First-principles data

When ZrPdSn [F-43m] is calculated with r2SCAN, the Kurtz–Perry effective second-harmonic generation coefficient d_KP is 127 pm/V, the maximum SHG coefficient d for parallel pump and harmonic polarizations is 173 pm/V, the index of refraction is 4.281 and the Miller coefficient is 0.024 pm/V.
When Li8GeO6 [P6_3cm] is calculated with r2SCAN, the Kurtz–Perry effective second-harmonic generation coefficient d_KP is 0.37 pm/V, the maximum SHG coefficient d for parallel pump and harmonic polarizations is 0.42 pm/V and the Miller coefficient is 0.068 pm/V.
When ordered Mg0.5Zn0.5Se0.5S0.5 [P3m1] is calculated with r2SCAN, the Kurtz–Perry effective second-harmonic generation coefficient d_KP is 4.93 pm/V, the maximum SHG coefficient d for parallel pump and harmonic polarizations is 7.37 pm/V and the Miller coefficient is 0.085 pm/V.
We ran r2SCAN on ordered CdGe0.5Si0.5P2 [I-4] and found that its Kurtz–Perry effective second-harmonic generation coefficient d_KP is 84.6 pm/V, its maximum SHG coefficient d for parallel pump and harmonic polarizations is 116 pm/V and its Miller coefficient is 0.108 pm/V.
We ran r2SCAN on tetragonal Lu2Ge2O7 and found that its Kurtz–Perry effective second-harmonic generation coefficient d_KP is 0.00 pm/V and its maximum SHG coefficient d for parallel pump and harmonic polarizations is 0.00 pm/V.
When Ca5Ga6O14 [Cmc2_1] is calculated with r2SCAN, the Kurtz–Perry effective second-harmonic generation coefficient d_KP is 0.05 pm/V, the maximum SHG coefficient d for parallel pump and harmonic polarizations is 0.07 pm/V and the Miller coefficient is 0.005 pm/V.
We ran r2SCAN on SrGeN2 [I-42d] and found that its Kurtz–Perry effective second-harmonic generation coefficient d_KP is 9.36 pm/V, its maximum SHG coefficient d for parallel pump and harmonic polarizations is 12.8 pm/V and its Miller coefficient is 0.120 pm/V.
When orthorhombic ZnSiN2 [Pna2_1] is calculated with r2SCAN, the Kurtz–Perry effective second-harmonic generation coefficient d_KP is 1.73 pm/V, the maximum SHG coefficient d for parallel pump and harmonic polarizations is 2.48 pm/V and the Miller coefficient is 0.032 pm/V.
We ran r2SCAN on chalcopyrite BeSiAs2 and found that its Kurtz–Perry effective second-harmonic generation coefficient d_KP is 23.1 pm/V, its maximum SHG coefficient d for parallel pump and harmonic polarizations is 31.5 pm/V and its Miller coefficient is 0.036 pm/V.
We ran r2SCAN on Ca4AsNSe [I4mm] and found that its Kurtz–Perry effective second-harmonic generation coefficient d_KP is 3.14 pm/V, its maximum SHG coefficient d for parallel pump and harmonic polarizations is 3.67 pm/V and its Miller coefficient is 0.019 pm/V.
We ran r2SCAN on BaSiB2Se6 [P1] and found that its Kurtz–Perry effective second-harmonic generation coefficient d_KP is 18.9 pm/V, its maximum SHG coefficient d for parallel pump and harmonic polarizations is 30.0 pm/V and its Miller coefficient is 0.124 pm/V.
When Ag3VO4 [I-42m] is calculated with r2SCAN, the Kurtz–Perry effective second-harmonic generation coefficient d_KP is 8.29 pm/V, the maximum SHG coefficient d for parallel pump and harmonic polarizations is 11.3 pm/V and the Miller coefficient is 0.129 pm/V.
When Zn2SnGeN4 [I-4] is calculated with r2SCAN, the Kurtz–Perry effective second-harmonic generation coefficient d_KP is 4.75 pm/V, the maximum SHG coefficient d for parallel pump and harmonic polarizations is 6.48 pm/V and the Miller coefficient is 0.029 pm/V.
When MoSeS [P-6m2] is calculated with r2SCAN, the Kurtz–Perry effective second-harmonic generation coefficient d_KP is 7.60 pm/V, the maximum SHG coefficient d for parallel pump and harmonic polarizations is 11.0 pm/V and the Miller coefficient is 0.005 pm/V.
We ran r2SCAN on Zn3SeS2 [Cc] and found that its Kurtz–Perry effective second-harmonic generation coefficient d_KP is 11.2 pm/V, its maximum SHG coefficient d for parallel pump and harmonic polarizations is 15.3 pm/V and its Miller coefficient is 0.104 pm/V.
We ran r2SCAN on Y2AgCuO4 [P-6m2] and found that its Kurtz–Perry effective second-harmonic generation coefficient d_KP is 1.27 pm/V, its maximum SHG coefficient d for parallel pump and harmonic polarizations is 1.84 pm/V and its Miller coefficient is 0.026 pm/V.